| Crystal | Symmetry | Functional | C13 [GPa] | C33 [GPa] | C44 [GPa] | Voigt-Reuss-Hill Poisson ratio ν_VRH |
|---|---|---|---|---|---|---|
| RbNbCl6 | R-3m | DFT (PBEsol) | 6.54 | 27.05 | 5.57 | 0.328 |